At the DFT-r2SCAN level, ThSi (space group P63/mmc) shows a N(E) within ~0.2 eV of EF of 0.198 states/eV per atom and an average vF of 3.360 10⁵ m/s.